{"compound": "InGa3As3Sb", "space_group": "Cm, #8", "method": "PBEsol", "bulk modulus K [GPa]": 60}
{"compound": "AgCoAl", "space_group": "I4mm, #107", "system": "(100)-oriented surface, slab thickness = 4.3 Å", "method": "PBEsol", "workfunction [eV]": 4.12}
{"compound": "NaGaSe2", "space_group": "I4/mcm", "system": "(101) surface, 9.9 Å film", "method": "MS2", "IP [eV]": 5.60}
{"compound": "MoSi2-type FeAl2", "system": "(110)-oriented surface, slab thickness = 4.2 Å", "method": "PBEsol", "remark": "doubtful", "workfunction [eV]": 4.60}
{"compound": "ordered Sc0.5Al0.5N", "space_group": "C2/m, #12", "method": "SCAN", "calculated widest gap in the density of states around EF [eV]": 1.207, "calculated energy separation between the highest filled and lowest empty states [eV]": 1.207}
{"compound": "ordered Sb2Se1.5Te1.5", "space_group": "P1, #1", "method": "PBE+D3(BJ)", "a-axis lattice constant [Å]": 4.147, "b-axis lattice constant [Å]": 7.169, "unit-cell parameter c [Å]": 9.988}
{"compound": "corundum-type diindium trioxide", "lab value": "formation enthalpy = -925.92 kJ/mol (α, 298 K)", "method": "LDA", "ΔEf [eV per atom]": -1.93}
{"compound": "D022 tantalum trialuminide", "system": "(100)-oriented surface, slab thickness = 7.7 Å", "method": "RPBE", "N(E) within ~0.2 eV of EF [states/eV per atom]": 0.495}
{"compound": "TaWN2", "space_group": "P3m1, #156", "system": "(11-20)-oriented surface, slab thickness = 4.5 Å", "method": "r2SCAN", "remark": "doubtful: it includes the strain energy of another functional's geometry", "surface energy per unit area [J m-2]": 1.36}
{"compound": "Ta2NbN3", "space_group": "P-6, #174", "system": "C at the N position, on 1 of 18 sublattice sites", "method": "MACE-MPA-0 (machine-learned potential)", "ΔE_sub [eV]": 1.78}
{"compound": "LiHg3", "space_group": "P6_3/mmc, #194", "system": "(0001)-oriented surface, slab thickness = 9.6 Å", "method": "r2SCAN", "remark": "doubtful", "N(E) within ~0.2 eV of EF [states/eV per atom]": 0.380}
{"compound": "HfZr2TiO8", "space_group": "I-4, #82", "system": "neutral Zr interstitial, 24-site supercell, all Δμ = 0 relative to the elemental phases", "method": "r2SCAN", "remark": "doubtful: it includes the strain energy of another functional's geometry", "defect formation energy [eV]": 2.09}
{"compound": "Nb2MoReS8", "space_group": "Pmm2, #25", "method": "rev-vdW-DF2", "N(E) within ~0.4 eV of EF [states/eV per atom]": 0.523}
{"compound": "NaAgClBr", "space_group": "R3m, #160", "system": "(11-20)-oriented surface, slab thickness = 4.1 Å", "method": "HSE06@PBE", "calculated lowest direct bandgap [eV]": 3.986}
{"compound": "ZnWO4", "space_group": "P2/c", "system": "(001) surface, 5.0 Å film", "method": "PBE", "IP [eV]": 7.82}
{"compound": "Ag3Cu3Sn2", "space_group": "Pmm2, #25", "system": "neutral Sn vacancy (site 1 of 2), -0.75% biaxial strain in the (100) plane of the ordered structure, 32-atom supercell, referenced to the pure elements", "method": "LDA", "defect formation energy [eV]": 1.38}